Computed values

## SnWO5 in Pm
RPBE results
calculated lowest direct bandgap: 1.161 eV

## ordered Zr0.5Hf0.5Se2 in P-4m2
PBE0@PBE results
calculated lowest direct bandgap: 1.910 eV